Calculated properties

Crystal	Symmetry	Functional	Magnetization M [μB per atom]
RuFe3Sn4	R3	TPSS	0.6